DFT results

rev-vdW-DF2 run on CH3CHNHCH3 adsorbed on Co/Si-terminated CoSi2(110) (remark: this method missed its lab check) finished: reaction energy to form it from the gases CH4, NH3 and H2 = 1.35 eV